Calculated properties

1. Nb3MoCN2 [Immm]: DFT (PBEsol) lowest optical phonon frequency at Γ (imaginary shown as negative) 131.7 cm^-1